First-principles data

With r2SCAN, we obtain for a Ga atom (bonded to 5 O; to 4 O without the defect; 3.71 Å from the defect) at an O vacancy with one H 2.4 Å away (charge -1; as H on metal; the missing O was bonded to 1 In and 2 Ga; the metals nearest to the vacant site are Ga at 1.3 Å, In at 1.9 Å, Ga at 2.2 Å, Ga at 3.6 Å and In at 3.6 Å) in amorphous In-Ga-O with In:Ga = 1:1 (remark: such values missed their lab check; a learned potential made the glass; metals trap two of the electrons, and in HSE06 such forms are almost never as stable as charge +1) a C_Q(⁷¹Ga) of -13.2 MHz and an asymmetry ηQ of the quadrupole coupling tensor of 0.53. Calculations on a Ga atom (bonded to 4 O; 3.33 Å from the defect) at an O vacancy holding one H (charge -1; as H on metal; the missing O was bonded to 1 In and 2 Zn; nearest metals Zn at 1.7 Å, Zn at 1.9 Å, In at 2.3 Å, Ga at 3.3 Å and Ga at 3.7 Å) in amorphous indium gallium zinc oxide with an atomic ratio of In:Ga:Zn = 1:2:1 with r2SCAN (remark: such values missed their lab check; a learned potential made the glass; metals trap two of the electrons, and in HSE06 such forms are almost never as stable as charge +1) yield a C_Q(⁷¹Ga) of 16.3 MHz and an asymmetry ηQ of the quadrupole coupling tensor of 0.81. With HSE06 on r2SCAN geometries, we obtain for a Ga atom (bonded to 4 O; 2.37 Å from the defect) at interstitial H (charge -1; as a hydroxyl; nearest metals Ga at 2.4 Å, Zn at 2.4 Å, Zn at 2.5 Å, Zn at 2.6 Å and Zn at 2.7 Å) in amorphous Ga-Zn-O with Ga:Zn = 1:2 (remark: such values missed their lab check; a learned potential made the glass; metals trap two of the electrons, and in HSE06 such forms are almost never as stable as charge +1) a C_Q(⁷¹Ga) of 19.2 MHz. With LAK on r2SCAN geometries, we obtain for a Ga atom (bonded to 4 O; 3.49 Å from the defect) at an O vacancy with one H 2.6 Å away (charge -1; as H on metal; the missing O was bonded to 3 Ga; the metals nearest to the vacant site are Ga at 1.4 Å, Ga at 1.6 Å, Ga at 2.2 Å, Ga at 3.4 Å and Zn at 3.4 Å) in amorphous Ga-Zn-O with Ga:Zn = 2:1 (remark: such values missed their lab check; a learned potential made the glass; metals trap two of the electrons; the sign means little, as η is near 1) a C_Q(⁷¹Ga) of -26.4 MHz. Calculations on a Ga atom (with a share of the trapped electrons; neighbours O at 1.84, 1.90 and 2.02 Å; nearest metal Zn at 2.50 Å; 1.49 Å from the defect) at an O vacancy (charge 0; the missing O was bonded to 1 In, 1 Ga and 2 Zn; nearest metals Ga at 1.5 Å, Zn at 1.7 Å, Zn at 2.1 Å, In at 2.4 Å and Zn at 3.4 Å) in amorphous In-Ga-Zn oxide (In:Ga:Zn = 4:2:3) with HSE06 on r2SCAN geometries (remark: such values missed their lab check; a learned potential made the glass; the sign means little, as η is near 1) yield a C_Q(⁷¹Ga) of 25.5 MHz and an asymmetry ηQ of the quadrupole coupling tensor of 0.89. With LAK on r2SCAN geometries, we obtain for a Ga atom (neighbours O at 1.85, 1.87 and 1.87 Å; H at 1.58 Å; nearest metal Ga at 2.88 Å; 1.58 Å from the defect) at interstitial H (charge -1; as H on metal; nearest metals Ga at 1.6 Å, In at 2.3 Å, In at 2.9 Å, In at 3.5 Å and In at 3.6 Å) in amorphous In-Ga oxide (In:Ga = 2:1) (remark: such values missed their lab check; a learned potential made the glass; usually not the lowest form at this charge; includes a lasting rearrangement of the glass) a C_Q(⁷¹Ga) of -22.5 MHz and an asymmetry ηQ of the quadrupole coupling tensor of 0.53. With LAK on r2SCAN geometries, we obtain for a Ga atom (bonded to 4 O; 3.52 Å from the defect) at an O vacancy holding two H (charge 0; as two H on metals; the missing O was bonded to 2 In and 1 Ga; nearest metals Ga at 1.8 Å, In at 2.1 Å, In at 2.5 Å, Ga at 3.0 Å and Zn at 3.0 Å) in amorphous indium gallium zinc oxide with an atomic ratio of In:Ga:Zn = 2:3:1 (remark: such values missed their lab check; a learned potential made the glass) a C_Q(⁷¹Ga) of 11.3 MHz. Calculations on a Ga atom (bonded to 4 O; 3.65 Å from the defect) at an O vacancy with one H 2.3 Å away (charge -1; as H on metal; the missing O was bonded to 3 In and 1 Ga; the metals nearest to the vacant site are In at 1.9 Å, In at 1.9 Å, Ga at 2.1 Å, In at 2.6 Å and Ga at 3.6 Å) in a-InGaZnO4 with r2SCAN (remark: such values missed their lab check; a learned potential made the glass; it may ionize in a larger cell; metals trap two of the electrons, and in HSE06 such forms are almost never as stable as charge +1) yield a C_Q(⁷¹Ga) of 11.6 MHz and an asymmetry ηQ of the quadrupole coupling tensor of 0.35. Calculations on a Ga atom (bonded to 5 O; 3.19 Å from the defect) at an O vacancy with one H 2.4 Å away (charge -1; as H on metal; the missing O was bonded to 1 Ga and 2 Zn; the metals nearest to the vacant site are Ga at 1.4 Å, Zn at 1.6 Å, Zn at 1.7 Å, Ga at 3.3 Å and Ga at 3.4 Å) in amorphous Ga-Zn-O with Ga:Zn = 1:1 with r2SCAN (remark: such values missed their lab check; a learned potential made the glass; metals trap two of the electrons) yield a C_Q(⁷¹Ga) of 19.3 MHz and an asymmetry ηQ of the quadrupole coupling tensor of 0.29. Calculations on a Ga atom (bonded to 4 O; 3.89 Å from the defect) at an O vacancy (charge +2; the missing O was bonded to 3 In; nearest metals In at 2.4 Å, In at 2.6 Å, In at 2.8 Å, In at 2.8 Å and Ga at 2.9 Å) in amorphous In-Ga-O with In:Ga = 3:1 with LAK on r2SCAN geometries (remark: such values missed their lab check; a learned potential made the glass) yield a C_Q(⁷¹Ga) of 14.1 MHz. With HSE06 on r2SCAN geometries, we obtain for a Ga atom (bonded to 4 O; 3.36 Å from the defect) at an O vacancy with one H 2.3 Å away (charge -1; as H on metal; the missing O was bonded to 1 In, 1 Ga and 1 Zn; the metals nearest to the vacant site are Ga at 1.6 Å, In at 1.8 Å, Zn at 2.6 Å, Zn at 2.9 Å and Ga at 3.4 Å) in amorphous indium gallium zinc oxide with an atomic ratio of In:Ga:Zn = 2:1:1 (remark: such values missed their lab check; a learned potential made the glass; metals trap two of the electrons, and in HSE06 such forms are almost never as stable as charge +1) a C_Q(⁷¹Ga) of 17.6 MHz. Calculations on a Ga atom (bonded to 5 O; 2.99 Å from the defect) at an O vacancy with one H 2.9 Å away (charge -1; as H on metal; the missing O was bonded to 3 Ga; the metals nearest to the vacant site are Ga at 1.3 Å, Ga at 1.6 Å, Ga at 2.6 Å, Ga at 3.5 Å and Ga at 3.5 Å) in a-Ga2O3 with r2SCAN (remark: such values missed their lab check; a learned potential made the glass; metals trap two of the electrons) yield a C_Q(⁷¹Ga) of 36.0 MHz and an asymmetry ηQ of the quadrupole coupling tensor of 0.38. Calculations on a Ga atom (bonded to 4 O; 2.99 Å from the defect) at an O vacancy holding two H (charge +2; as one H on metal and a hydroxyl; the missing O was bonded to 2 In and 1 Ga; nearest metals Ga at 1.9 Å, In at 2.7 Å, Ga at 3.0 Å, Ga at 3.2 Å and In at 3.4 Å) in amorphous In-Ga-O with In:Ga = 1:2 with r2SCAN (remark: such values missed their lab check; a learned potential made the glass) yield a C_Q(⁷¹Ga) of 23.6 MHz and an asymmetry ηQ of the quadrupole coupling tensor of 0.40. Calculations on a Ga atom (bonded to 4 O; 3.97 Å from the defect) at interstitial H (charge -1; as a hydroxyl; nearest metals Ga at 2.4 Å, In at 2.8 Å, In at 3.0 Å, In at 3.2 Å and Ga at 3.2 Å) in amorphous indium gallium zinc oxide with an atomic ratio of In:Ga:Zn = 3:2:1 with HSE06 on r2SCAN geometries (remark: such values missed their lab check; a learned potential made the glass; it may ionize in a larger cell; metals trap two of the electrons, and in HSE06 such forms are almost never as stable as charge +1; includes a lasting rearrangement of the glass) yield a C_Q(⁷¹Ga) of 16.5 MHz. Calculations on a Ga atom (bonded to 5 O at 1.85 to 2.02 Å) in amorphous Ga-Zn-O with Ga:Zn = 5:1 (pristine, quenched model 4) with r2SCAN with semicore states (remark: such values missed their lab check; a learned potential made the glass; the sign means little, as η is near 1) yield a C_Q(⁷¹Ga) of 12.3 MHz. With HSE06 on r2SCAN geometries, we obtain for a Ga atom (bonded to 4 O; 3.89 Å from the defect) at interstitial H (charge -1; as a hydroxyl; nearest metals Zn at 2.4 Å, Ga at 2.4 Å, Ga at 2.4 Å, Ga at 2.5 Å and Ga at 2.7 Å) in amorphous In-Ga-Zn oxide (In:Ga:Zn = 1:4:1) (remark: such values missed their lab check; a learned potential made the glass; metals trap two of the electrons, and in HSE06 such forms are almost never as stable as charge +1; includes a lasting rearrangement of the glass) a C_Q(⁷¹Ga) of -21.7 MHz. With HSE06 on r2SCAN geometries, we obtain for a Ga atom (bonded to 4 O; 3.57 Å from the defect) at an O vacancy holding two H (charge +2; as one H on metal and a hydroxyl; the missing O was bonded to 1 Ga and 3 Zn; nearest metals Zn at 1.8 Å, Zn at 1.9 Å, Ga at 2.2 Å, Zn at 2.9 Å and Ga at 3.3 Å) in amorphous indium gallium zinc oxide with an atomic ratio of In:Ga:Zn = 1:3:2 (remark: such values missed their lab check; a learned potential made the glass; the sign means little, as η is near 1) a C_Q(⁷¹Ga) of -20.0 MHz. Calculations on a Ga atom (bonded to 4 O; 3.44 Å from the defect) at interstitial H (charge -1; as H on metal; nearest metals Zn at 1.6 Å, Zn at 1.7 Å, Zn at 2.8 Å, Zn at 3.1 Å and Zn at 3.2 Å) in amorphous Ga-Zn oxide (Ga:Zn = 1:5) with HSE06 on r2SCAN geometries (remark: such values missed their lab check; a learned potential made the glass; usually not the lowest form at this charge; includes a lasting rearrangement of the glass) yield a C_Q(⁷¹Ga) of -17.8 MHz. With LAK on r2SCAN geometries, we obtain for a Ga atom (with a share of the trapped electrons; neighbours O at 1.88, 1.88 and 1.93 Å; nearest metal Ga at 2.47 Å; 1.5 Å from the defect) at an O vacancy with one H 2.8 Å away (charge -1; as H on metal; the missing O was bonded to 3 Ga; the metals nearest to the vacant site are Ga at 1.5 Å, Ga at 1.7 Å, Ga at 2.2 Å, Ga at 3.2 Å and Ga at 3.3 Å) in amorphous In-Ga oxide (In:Ga = 1:5) (remark: such values missed their lab check; a learned potential made the glass; metals trap two of the electrons, and in HSE06 such forms are almost never as stable as charge +1) a C_Q(⁷¹Ga) of -18.8 MHz and an asymmetry ηQ of the quadrupole coupling tensor of 0.71. With r2SCAN with semicore states, we obtain for a Ga atom (bonded to 4 O at 1.81 to 1.88 Å) in amorphous indium gallium zinc oxide with an atomic ratio of In:Ga:Zn = 2:1:3 (pristine, quenched model 5) (remark: such values missed their lab check; a learned potential made the glass) a C_Q(⁷¹Ga) of -20.1 MHz. With r2SCAN, we obtain for a Ga atom (bonded to 4 O; 3.29 Å from the defect) at an O vacancy (charge 0; the missing O was bonded to 2 In and 2 Zn; nearest metals Zn at 1.6 Å, In at 1.9 Å, In at 2.4 Å, Zn at 2.6 Å and Ga at 3.3 Å) in amorphous In-Ga-Zn oxide (In:Ga:Zn = 1:1:2) (remark: such values missed their lab check; a learned potential made the glass) a C_Q(⁷¹Ga) of 11.5 MHz and an asymmetry ηQ of the quadrupole coupling tensor of 0.75. With HSE06 on r2SCAN geometries, we obtain for a Ga atom (bonded to 4 O; to 5 O without the defect; 2.32 Å from the defect) at an O vacancy holding two H (charge +2; as one H on metal and a hydroxyl; the missing O was bonded to 2 In, 1 Ga and 1 Zn; nearest metals In at 2.2 Å, Zn at 2.2 Å, In at 2.3 Å, Ga at 2.3 Å and In at 3.4 Å) in amorphous In-Ga-Zn oxide (In:Ga:Zn = 5:1:3) (remark: such values missed their lab check; a learned potential made the glass) a C_Q(⁷¹Ga) of 33.4 MHz. With HSE06 on r2SCAN geometries, we obtain for a Ga atom (bonded to 4 O; 3.84 Å from the defect) at an O vacancy with one H 3.6 Å away (charge -1; as H on metal; the missing O was bonded to 2 In and 2 Zn; the metals nearest to the vacant site are In at 1.8 Å, In at 2.1 Å, Zn at 2.3 Å, Zn at 2.4 Å and In at 3.5 Å) in amorphous indium gallium zinc oxide with an atomic ratio of In:Ga:Zn = 1:1:4 (remark: such values missed their lab check; a learned potential made the glass; it may ionize in a larger cell; metals trap two of the electrons, and in HSE06 such forms are almost never as stable as charge +1) a C_Q(⁷¹Ga) of 18.9 MHz.